DFT results

When Pb2HfTiO6 in P4/mmm is calculated with GGA-PBEsol, the formation energy is -2.48 eV/atom.

We ran GGA-PBEsol on Cd2SSe in P3m1, trigonal and found that its formation energy is -0.58 eV/atom.

We ran GGA-PBE on HfNbAlC in P-3m1, trigonal (P-3m1 chemical order, 17% hetero-pairs) and found that its formation energy is -0.66 eV/atom.

When Ta3V3GaGe in R3, rhombohedral is calculated with GGA-PBEsol, the formation energy is -0.19 eV/atom.

We ran MACE-MPA-0 (machine-learned potential) on Cs2TaNbO6 in Pmm2 and found that its formation energy is -2.62 eV/atom.

When Pd2Ni2SiGe3 in Pm is calculated with PET-OMat-S (machine-learned potential), the formation energy is -0.38 eV/atom.

When ScZr3Al12 in P4mm is calculated with MACE-MPA-0 (machine-learned potential), the formation energy is -0.46 eV/atom.

When SrFeGe2O6 in C2/c is calculated with PBE+U, the formation energy is -2.34 eV/atom.

We ran r²SCAN on HfTi3Si4 in P2_1/m, monoclinic (P21/m chemical order, 30% hetero-pairs) and found that its formation energy is -0.80 eV/atom.

When RbCoTiF7 in Cmcm, orthorhombic is calculated with PBE+U, the formation energy is -3.19 eV/atom.

When VNbO4 in P-4m2, tetragonal is calculated with SCAN (remark: doubtful: it includes the strain energy of another functional's geometry), the formation energy is -2.67 eV/atom.

We ran r²SCAN on V2PBr in Amm2, orthorhombic (remark: doubtful: it includes the strain energy of another functional's geometry) and found that its formation energy is -0.71 eV/atom.

When Cs4NbPtF12 in P-3m1, trigonal is calculated with r²SCAN (remark: doubtful: it includes the strain energy of another functional's geometry), the formation energy is -2.82 eV/atom.

We ran PET-MAD-S 1.6 (machine-learned potential) on Mg2PdAl in F-43m, cubic and found that its formation energy is -0.41 eV/atom.

When NaEuHfWO6 in F-43m is calculated with GGA-PBEsol, the formation energy is -2.74 eV/atom.

When CdHgSTe in R3m is calculated with GGA-PBE, the formation energy is -0.28 eV/atom.

When Cu3In2AlO6 in C2/m, monoclinic is calculated with GGA-PBE (remark: doubtful: it includes the strain energy of another functional's geometry), the formation energy is -1.39 eV/atom.

When CdMn3Te4 in P-3m1, trigonal is calculated with r2SCAN+rVV10 (remark: not the ground state; doubtful: it includes the strain energy of another functional's geometry), the formation energy is -0.41 eV/atom.

When MgFe6O8 in Fm-3m, cubic is calculated with PBE+U, the formation energy is -1.59 eV/atom.

We ran GGA-PBEsol on MgCd2ZnTe4 in P3m1, trigonal and found that its formation energy is -0.48 eV/atom.

We ran r²SCAN on GaAlSb2 in Cm, monoclinic and found that its formation energy is -0.24 eV/atom.

We ran PBE+U on BaSrVO4 in Pna2_1, orthorhombic and found that its formation energy is -2.98 eV/atom.

When lanthanum lutetium oxide in P3m1, trigonal is calculated with r²SCAN, the formation energy is -3.74 eV/atom.

We ran MACE-MPA-0 (machine-learned potential) on Cd2InAl3O8 in Cm, monoclinic and found that its formation energy is -2.23 eV/atom.